{"formula": "Ra3SiO", "sg": "Pnma", "case": "(001) surface", "xc": "r2SCAN+rVV10", "specific surface energy [J m⁻²]": 0.55}